Q: What does HSE06-D3//r2SCAN+rVV10 give for 2,2,6,6-tetramethyl-3,5-heptanedione (enol) adsorbed on amorphous SiO2 with 4.1 OH per nm² (undissociated, 0.34 molecules/nm²) (remark: the same calculation in r2SCAN+rVV10 missed its lab check; one small patch, and a learned potential made the glass; the surface is metastable, as it has a lower form)?
A: The adsorption energy (negative if bound) is -1.34 eV.

Q: What does rev-vdW-DF2 give for one tungsten atom incorporated in MnP-type RhSi at the silicon lattice site 4.2 Å below the (011) surface terminated by silicon (b < a < c setting) (remark: this method missed its lab check on pure metals; a whole plane shifted sideways, so it may depend on the slab's size)?
A: The substitution energy (W taken from solid W, Si returned to solid Si) is 3.33 eV.

Task: estimate the ωB97X-D3(BJ) result for gaseous SiCpF3⁻ (doublet, anion of: (cyclopentadienyl)trifluorosilane) (remark: the ion is at best metastable).
Answer: Hirshfeld charge on the Si atom 0.33 e, Hirshfeld charge on the cyclopentadienyl ligand -0.53 e, least positive Hirshfeld charge on one F atom -0.30 e, most positive Hirshfeld charge on one F atom -0.26 e, Hirshfeld spin population on the Si atom 0.56 and Hirshfeld spin population on the cyclopentadienyl ligand 0.30

Q: What does DFT-r2SCAN give for an O atom (bonded to 1 In, 1 Ga and 2 Zn; 3.90 Å from the defect) at an O vacancy (charge 0; the missing O was bonded to 2 In, 1 Ga and 1 Zn; nearest metals In at 2.0 Å, In at 2.1 Å, Ga at 2.4 Å, Zn at 2.4 Å and In at 3.2 Å) in amorphous InGaZnO4 (remark: such values missed their lab check; a learned potential made the glass)?
A: The quadrupole coupling C_Q of ¹⁷O is -1.43 MHz and the field-gradient asymmetry η is 0.71.

Q: What does PBE0-D3(BJ)//ωB97X-D3(BJ) give for the gas-phase dissociation TaHF2 → TaF2 + H (remark: not checked against measurements; a ground state's spin is unsure)?
A: The bond dissociation energy at 0 K is 3.06 eV.

Task: estimate the DFT-r2SCAN result for antipolar orthorhombic (Pbca) ZrO2 with Ge on 12.5% of the cation sites, with the dopants filling adjacent cation planes in turn, normal to the polar phase's a axis (Zr28Ge4O64 supercell, zero stress) (remark: not checked against measurements).
Answer: shortest edge of the pseudocubic cell 5.053 Å, middle edge of the pseudocubic cell 5.092 Å and longest edge of the pseudocubic cell 5.209 Å

Task: estimate the r2SCAN+rVV10//rev-vdW-DF2 result for the reaction HI* + Br* → HBr* + I* on W(110) (remark: not checked against measurements).
Answer: reaction energy (each species adsorbed separately) 0.14 eV

Q: What does B2GP-PLYP-D3(BJ)//ωB97X-D3(BJ) give for the gas-phase dissociative electron attachment e⁻ + GaH2F → GaH2 + F⁻ (remark: not checked against measurements)?
A: The thermochemical threshold energy at 0 K is 2.34 eV.

Q: What does CCSD(T)//PBE0-D3(BJ) give for the gas-phase reaction HfCl2 → HfCl + Cl (remark: not checked against measurements; spin-orbit coupling is treated only roughly)?
A: The bond dissociation enthalpy at 298 K is 516.9 kJ/mol.

Task: estimate the HSE06 at r2SCAN's lattice result for a N–H defect pair (N_{O}–H_{i}) in wurtzite ZnO (q = 0, point group Cs).
Answer: distance H···O (to the nearest acceptor that the defect's H faces) 2.325 Å and bond length N-H (at the defect) 1.026 Å

Q: What does ωB97M-V/SMD//B3LYP-D4 with 12 explicit outer waters and a learned potential's vibrations give for the aqueous conversion of [Ta(O2)2(OH)3]²⁻ (pentagonal bipyramidal, singlet, ligand bound by 4 O) to [Ta(HO2)(O2)(OH)4]²⁻ (pentagonal bipyramidal, singlet, ligand bound by 3 O, protonated at O) (balanced by liquid water; ligand, in any protonation state: peroxide) (remark: not checked against measurements; unsure by about 10 kJ/mol)?
A: The standard Gibbs energy change at 25 °C is 3.0 kJ/mol.

Task: estimate the one-shot HSE06 on r2SCAN+rVV10 orbitals and geometries result for a free-standing (110) film of 8 cation layers cut from cubic (fluorite, Fm-3m) CeO2 (with 2 × (O replaced by NH) on each face per 42 Å² cell) (remark: not checked against measurements; sensitive to the arrangement of H).
Answer: change in ionisation energy from the bare film (from the bulk band edge, mean of both faces) 0.01 eV

Q: What does transition-state theory on optB88-vdW//r2SCAN+rVV10 (no better than guessing on published processes) give for the initial uptake of tricarbonyl(trimethylenemethane)ruthenium after the inhibitor trimethylamine (100 Pa; a layer with a one-molecule gap in each cell wherever it stays) on bare Ru(0001) versus methylated amorphous SiO2 (a model of SiOCH), with 2.8 Si-CH3 and 1.4 OH per nm² (under 10 Pa of precursor) (remark: r2SCAN+rVV10 missed its lab check on sticking probabilities; first steps on ideal surfaces, not a film's selectivity; one patch of a glass that a learned potential made; the limits are for a further step that takes 1 s or no time; the slab may have a lower form; this approach missed its lab check on selectivity; uptake on Ru(0001) is rough; uptake on SiOCH may be too low)?
A: The lower limit of log10 of the uptake rate on Ru(0001) over that on SiOCH (250 °C) is 7.3, the lower limit of log10 of the uptake rate on Ru(0001) over that on SiOCH (350 °C) is 6.3, the upper limit of log10 of the uptake rate on Ru(0001) over that on SiOCH (250 °C) is 8.9 and the upper limit of log10 of the uptake rate on Ru(0001) over that on SiOCH (350 °C) is 9.9.

Q: What does DFT-r2SCAN give for nitrogen substituting for oxygen in amorphous gallium zinc oxide with Ga:Zn = 1:2 (O site, originally CN = 3 with r(O–Ga) = 1.86, 1.87 Å and r(O–Zn) = 2.00 Å) (remark: a learned potential made the glass; not checked against measurements, and a related check on crystals missed; one site in one model)?
A: The reaction energy of filling the O vacancy (negative if favourable) (from ½N2, charge 0 when empty and -1 when filled, Fermi level at the conduction band minimum) is -0.41 eV and the reaction energy of filling the O vacancy (negative if favourable) (from ½N2, charge +2 when empty and -1 when filled, Fermi level at the conduction band minimum) is -0.63 eV.

Task: estimate the binary-encounter-Bethe (BEB) theory on Hartree-Fock orbitals with an ωB97M-V threshold result for gaseous Ni(allyl)2 (name: bis(allyl)nickel) (remark: not checked against measurements; Hartree-Fock's electronic state may differ from DFT's).
Answer: peak total electron-impact ionization cross section 17.2 Å² and electron energy at the peak of the ionization cross section 80 eV

Q: What does ωB97M-V//r2SCAN+rVV10 give for the reaction O-H* + SiMe3(NEt2) → O-SiMe3* + HNEt2 (first ligand exchange) on hydroxylated (0001) surface of α-Al2O3 with a bridging OH density of 15.3 nm⁻² (slab model with a 1.37 nm² lateral cell) (remark: not checked against measurements)?
A: The adsorption energy before reaction (negative if bound) is -0.88 eV, the reaction energy (from the separated reactants to the separated products) is -0.58 eV, the reaction energy (from the separated reactants to the separated products, at the best site found) is -0.70 eV, the reaction energy (from the separated reactants to the adsorbed products, before desorption) is -1.10 eV and the desorption energy of the gaseous product is 0.52 eV.

Q: What does rev-vdW-DF2 give for the reaction Al(CH3CH(CH2)CH3)(dmap)* → Al(CH3CH(CH2)CH3)* + dmap* on Al-terminated θ-CuAl2(001) (dmap: 1-dimethylamino-2-propoxide) (remark: this method puts whole depositions too far uphill)?
A: The reaction energy (each species adsorbed separately) is 0.27 eV.

Q: What does DFT-r2SCAN give for oxygen interstitial (O_i) in amorphous In-Ga oxide with In:Ga = 1:1 (at a site where it rests at charge 0 as a peroxide ion, with O bonded to Ga at 1.95 Å, and O bonded to Ga at 1.92 Å, Ga at 1.96 Å) (remark: a learned potential made the glass; not checked against measurements, and a related check on crystals missed; a single hole may be bound too weakly; one site in one model)?
A: The transition level below conduction band (0/-1) is 0.94 eV, the transition level below conduction band (-1/-2) is 0.79 eV, the transition level above valence band (0/-1) is 0.80 eV and the transition level above valence band (-1/-2) is 0.95 eV.

Q: What does DFT-HSE06 give for an Al-for-Ti substitution (Al_{Ti}) in anatase TiO2 (I4_1/amd) (charge 0, spin 1/2, about Cs symmetry, nucleus: Al with 6 O at 1.85 to 1.94 Å, part of the defect, 1.94 Å from the atom with the most spin) (remark: a lower, rearranged state exists; the isotropic part lacks core polarization)?
A: The principal ²⁷Al hyperfine value (smallest in size) is -14.8 MHz, the principal ²⁷Al hyperfine value (middle in size) is -18.1 MHz and the principal ²⁷Al hyperfine value (largest in size) is -18.3 MHz.

Q: What does DFT-r2SCAN give for Si-site S at the symmetric tilt grain boundary with (103) boundary plane and [010] tilt axis in C11b WSi2 (one segregated atom for every 1.00 nm² of boundary) (remark: not checked against measurements)?
A: The segregation energy from a substitutional site in bulk WSi2 (negative if bound) (most stable site) is -0.83 eV.

Q: What does DFT-r2SCAN give for an N vacancy near the interface of Si2N2O on Si(001) (1.7 Å into the amorphous Si2N2O from interface 2, at a site bonded to 3 Si) (remark: one site in one model; a nearby site is lower; a lower state of another sort isn't counted; the same calculation in HSE06 missed its lab check)?
A: The transition level above valence band of Si (+1/0) is 0.28 eV.

Q: What does r2SCAN on r2SCAN+rVV10 geometries give for intact adsorbed (1,3-cyclohexadiene)(methylcyclopentadienyl)iridium on O-covered Ir(111) (0.25 ML, fcc sites, 2×2) (surface concentration Γ = 0.98 nm⁻²)?
A: The work function with the adsorbate is 3.59 eV.

Task: estimate the HSE06 on r2SCAN+rVV10 geometries result for polar orthorhombic (Pca21) HfO2 with Ca on 3.12% of the cation sites and compensating vacancies on 1.56% of the O sites (in-plane cell vectors of the polar phase's (001) plane scaled by -2% biaxial strain, own orientation of lowest energy, one special quasi-random Hf31CaO63 cell) (remark: not checked against measurements).
Answer: calculated band gap (counting any defect levels) 5.26 eV

Task: estimate the rev-vdW-DF2 result for one lead atom on an unsupported 1H-phase TaS2 monolayer with one sulfur vacancy on the upper side (saddle-point geometry for through-sheet diffusion).
Answer: height above the sheet's mid-plane -1.54 Å, Bader charge of Pb 0.67 e, Hirshfeld moment of Pb 0.00 μB, net spin moment 0 μB, shortest Pb-S distance 2.49 Å and shortest Pb-Ta distance 2.93 Å

Task: estimate the r2SCAN+rVV10//rev-vdW-DF2 result for AlH2(dmap) adsorbed on Al/Ni-terminated NiAl(110) (dmap: 1-dimethylamino-2-propoxide) (remark: the same calculation in rev-vdW-DF2 missed its lab check on binding energies).
Answer: harmonic free energy of adsorption at 10 Pa (200 °C) -1.11 eV, harmonic free energy of adsorption at 10 Pa (300 °C) -0.82 eV and harmonic free energy of adsorption at 10 Pa (400 °C) -0.54 eV

Task: estimate the DFT-r2SCAN result for an unsupported (101) film with a thickness of 1.78 nm, made of MoSi2 (I4/mmm) (18-atomic-layer slab, Si-terminated on both sides, unrelaxed spacing of 0.99 Å to the subsurface Mo layer).
Answer: density of states at the Fermi level 0.285 states/(eV atom)

Task: estimate the LAK result for Hf2Si (I4/mcm) (r2SCAN-optimized geometry).
Answer: product ρλ of resistivity and mean free path (constant mean free path, along a) 33.3 ×10⁻¹⁶ Ω m², product ρλ of resistivity and mean free path (constant mean free path, along c) 12.3 ×10⁻¹⁶ Ω m² and product ρλ of resistivity and mean free path (constant mean free path, from the conductivity's mean over directions) 21.2 ×10⁻¹⁶ Ω m²

Q: What does CCSD(T)//ωB97X-D3(BJ) give for the gas-phase dissociation TiCp(NH2) → TiCp + NH2 (remark: not checked against measurements; a ground state's spin is unsure)?
A: The bond dissociation energy at 0 K is 4.34 eV.

Q: What does HSE06 + transition-state theory with r2SCAN prefactors give for H at an interstitial site in amorphous In-Ga-Zn oxide (In:Ga:Zn = 5:1:6 at. ratio) (model 5 (162 atoms/cell)) (remark: a learned potential made the glass; the activation energy is too high, to judge by measurements)?
A: The activation energy of the defect's diffusivity (charge +1, 100 to 400 °C) is 1.05 eV and the log10 of the diffusivity's Arrhenius prefactor in cm²/s (charge +1, 100 to 400 °C) is -1.5.

Q: What does r2SCAN+rVV10 give for the polar Pca2₁ phase of Hf0.5Zr0.5O2 with 6.25 cat.% Ti ((111) film under +3% biaxial strain, one quasirandom Hf15Zr15Ti2O64 supercell, lowest of the unconstrained polarization-reversal paths found, 32 f.u. reversed) (remark: not checked against measurements)?
A: The switching barrier is 13.2 meV per formula unit.

Q: What does r2SCAN + T-matrix and Boltzmann transport give for a F interstitial (F_{i}) in cubic diamond (C) (+1 charge state, 1 × 10²⁰ defects per cm³, excluding phonon scattering by free carriers) (remark: this method missed its lab check on dopants that give free carriers; rough, as an atom is too loosely held to be harmonic)?
A: The mean phonon-defect scattering rate from the force-constant change alone (4 THz) is 1.1 ns⁻¹, the mean phonon-defect scattering rate from the force-constant change alone (6 THz) is 240 ns⁻¹, the mean phonon-defect scattering rate from the force-constant change alone (8 THz) is 11 ns⁻¹, the mean phonon-defect scattering rate from the force-constant change alone (12 THz) is 20 ns⁻¹, the mean phonon-defect scattering rate from the force-constant change alone (16 THz) is 76 ns⁻¹ and the mean phonon-defect scattering rate from the force-constant change alone (24 THz) is 93 ns⁻¹.

Task: estimate the DD-PBE0 result for fluorine substituting for oxygen in amorphous gallium zinc oxide with Ga:Zn = 1:5 (parent site O, CN = 4: Ga (1.84 Å), Zn (1.96, 2.06, 2.15 Å)) (remark: a learned potential made the glass; not checked against measurements; one site in one model).
Answer: reaction energy of filling the O vacancy (negative if favourable) (from ½F2, charge 0 when empty and +1 when filled, Fermi level at the conduction band minimum) -3.45 eV and reaction energy of filling the O vacancy (negative if favourable) (from ½F2, charge +2 when empty and +1 when filled, Fermi level at the conduction band minimum) -6.05 eV